Computed values

formula  symmetry  system  expt.  functional  result
Na3PS4  -  (001) film, about 14 Å thick (on the ordered crystal's own axes)  -  DFT (PBEsol)  lattice parameter a 6.920 Å; mean nearest-neighbor separation 2.342 Å; thickness t measured between outermost atomic centres 12.89 Å
rhombohedral ordered In$_{0.5}$Al$_{1.5}$O$_{3}$  R3, rhombohedral  Zn$_\text{Al}$ center (site 2 of 3), 1/12 substitution  -  DFT (PBEsol)  lattice parameter a 4.981 Å; c 13.45 Å; mean distance between the dopant and its 6 nearest neighbours 2.083 Å; volumetric strain based on volume per atom 1.603 %
GaSb  -  -  a = 6.09 Å (single crystal, 300 K), density 5.619 g/cm³ (sphalerite)  r2SCAN meta-GGA  lattice parameter a 6.133 Å; D$_{calc}$ 5.514 g/cm^3; mean nearest-neighbor separation 2.656 Å; separation of the closest pair of atoms 2.656 Å
GeSb2SeTe3  -  sheet  -  DFT-LDA  lattice parameter a 4.112 Å; thickness t measured between outermost atomic centres 10.59 Å
A-site-ordered perovskite CaCu$_{3}$O$_{12}$Ti$_{4}$  -  -  a = 7.394 Å (cubic AA'3B4O12-type perovskite)  DFT (PBE)  lattice parameter a 7.454 Å
PdNiGeSi  P21/m  -  -  DFT (PBE)  lattice parameter a 5.488 Å; unit-cell edge length b 3.449 Å; c 6.114 Å; D$_{calc}$ 7.628 g/cm^3; mean nearest-neighbor separation 2.385 Å; lattice parameter β (conventional cell) 90.31 degrees
ZrTaC2  R-3m  Hf substituting for Ta, 1 in 7  -  DFT (PBEsol)  lattice parameter a 3.220 Å; c 15.85 Å; mean distance between the dopant and its 6 nearest neighbours 2.274 Å; volumetric strain based on volume per atom 0.791 %
LiZnSb  Cmc21  In substituting for Zn, 1 in 8  -  DFT (PBEsol)  lattice parameter a 4.594 Å; c 7.087 Å; mean distance between the dopant and its 7 nearest neighbours 2.954 Å; volumetric strain based on volume per atom 3.395 %
In2NAs  P3m1  Si substituting for N (site 1 of 2), 25% Si  -  DFT (PBE)  lattice parameter a 4.016 Å; c 13.56 Å; mean distance between the dopant and its 4 nearest neighbours 2.602 Å; volumetric strain based on volume per atom 6.948 %
B20 RuSi  -  Ge$_\text{Si}$ center, 1/16 substitution  -  DFT (PBE)  lattice parameter a 4.744 Å; mean distance between the dopant and its 13 nearest neighbours 2.756 Å; volumetric strain based on volume per atom 0.628 %
monoclinic Ag$_{5}$CuSn$_{2}$  Pm, monoclinic  +0.8% biaxial strain in the (001) plane, indexed on the ordered cell  -  DFT (PBEsol)  lattice parameter a 5.074 Å; unit-cell edge length b 4.722 Å; c 5.869 Å
B2 CoFe  -  -  a = 2.856 Å (wairauite), density 8.2 g/cm³ (wairauite)  DFT (PBEsol)  lattice parameter a 2.802 Å; D$_{calc}$ 8.668 g/cm^3; mean nearest-neighbor separation 2.426 Å; mean nearest-neighbour (NN) distance of iron for a coordination number of 8 2.426 Å
AlN  -  C$_\text{N}$ center, +2.4% (0001) epitaxial strain, dopant fraction 1/24  -  DFT (PBEsol)  lattice parameter a 3.189 Å; c 4.907 Å; mean distance between the dopant and its 4 nearest neighbours 1.976 Å; volumetric strain based on volume per atom 0.035 %
MgZnO2  P4/mmm  In substituting for Zn, 25% In  -  DFT (PBE)  lattice parameter a 3.113 Å; c 4.408 Å; mean distance between the dopant and its 6 nearest neighbours 2.241 Å; volumetric strain based on volume per atom 7.714 %
rhombohedral C$_{5}$Ti$_{8}$  R$\bar{3}$m, rhombohedral  B$_\text{C}$ center (site 2 of 3), 1/10 substitution  -  DFT (PBEsol)  lattice parameter a 6.109 Å; c 14.75 Å; mean distance between the dopant and its 6 nearest neighbours 2.199 Å; volumetric strain based on volume per atom 1.285 %
rhombohedral GeO$_{3}$Ti  R$\bar{3}$, rhombohedral  -  -  r2SCAN+rVV10  lattice parameter a 4.966 Å; D$_{calc}$ 4.054 g/cm^3; average layer spacing d$_{avg}$ 6.463 Å
hexagonal CHfNNb  P$\bar{6}$m2, hexagonal  -  -  DFT (PBEsol)  lattice parameter a 3.715 Å; c 4.428 Å; D$_{calc}$ 9.331 g/cm^3; mean nearest-neighbor separation 2.145 Å; separation of the closest pair of atoms 2.145 Å
211 MAX phase AlCNb$_{2}$  -  B$_\text{C}$ center, 12.5% B doping  -  DFT (PBE)  lattice parameter a 3.123 Å; c 13.96 Å; mean distance between the dopant and its 6 nearest neighbours 2.217 Å; volumetric strain based on volume per atom 0.552 %
trigonal Al$_{5}$BN$_{4}$P$_{2}$  P3m1, trigonal  -  -  DFT-LDA  lattice parameter a 3.165 Å; c 16.25 Å
orthorhombic ordered In$_{0.4}$Ga$_{0.6}$Sb  Imm2, orthorhombic  Ge$_\text{Sb}$ center (next to 4 Ga), 10% Ge doping  -  r2SCAN meta-GGA  lattice parameter a 4.400 Å; unit-cell edge length b 22.18 Å; c 6.255 Å; mean distance between the dopant and its 4 nearest neighbours 2.483 Å; volumetric strain based on volume per atom -2.509 %
hexagonal ordered GaTe$_{0.5}$Se$_{0.5}$  P$\bar{6}$m2, hexagonal  -  -  PBE+D3(BJ)  lattice parameter a 3.934 Å; c 16.28 Å; D$_{calc}$ 5.266 g/cm^3; mean nearest-neighbor separation 2.511 Å; mean nearest-neighbour (NN) distance of gallium for a coordination number of 4 2.546 Å
monoclinic F$_{3}$La$_{2}$N$_{3}$Y$_{2}$  Pm, monoclinic  -  -  DFT (PBEsol)  lattice parameter a 6.052 Å; unit-cell edge length b 3.737 Å; c 6.996 Å; lattice parameter β (conventional cell) 91.65 degrees
AsP  -  slab cut parallel to the (11$\bar{2}$0) plane, approximately 9 Å thick  -  DFT (PBEsol)  lattice parameter a 3.828 Å; unit-cell edge length b 5.279 Å; mean nearest-neighbor separation 2.304 Å; thickness t measured between outermost atomic centres 7.105 Å
trigonal Al$_{6}$NP$_{5}$  P31m, trigonal  C$_\text{P}$ center (site 1 of 2), 1/15 substitution  -  r2SCAN meta-GGA  lattice parameter a 6.376 Å; c 6.061 Å; mean distance between the dopant and its 4 nearest neighbours 1.987 Å; volumetric strain based on volume per atom -3.047 %